Computed values

LAK on r2SCAN geometries predicts that an In atom (neighbours O at 2.04, 2.12, 2.16, 2.21 and 2.23 Å; nearest metal Ga at 2.97 Å; 4.86 Å from the defect) at an O vacancy (charge +1; the missing O was bonded to 2 In and 1 Ga; nearest metals Ga at 1.7 Å, In at 1.9 Å, In at 2.7 Å, Ga at 3.1 Å and Ga at 3.2 Å) in a-InGaO (In:Ga = 1:1) (remark: not checked against measurements; a learned potential made the glass; the isotropic part lacks core polarization; this form is never the stable one in HSE06) has a ¹¹⁵In Fermi contact hyperfine coupling of 63.7 MHz, a weakest principal hyperfine coupling to the indium-115 nucleus of 60.8 MHz, a ¹¹⁵In HFCC (intermediate-magnitude principal component) of 60.9 MHz and a ¹¹⁵In hyperfine interaction along the principal axis of strongest coupling of 69.4 MHz. r2SCAN+rVV10 predicts that a free-standing (100) film of 8 cation layers cut from tetragonal (P42/nmc) HfO2 (indexed on a 3.6 × 3.6 × 5.2 Å cell, with 1 × (O replaced by NH) on each face per 37 Å² cell) (remark: not checked against measurements; the film left that phase as it relaxed, and what it became depends on the search; sensitive to the arrangement of H; the k-mesh can miss a band edge) has an ionisation energy I (mean of top and bottom faces) of 5.29 eV, an electron affinity E_vac − EC (avg. of both sides) of 1.42 eV and a theoretical band-gap energy (counting any surface states) of 3.9 eV.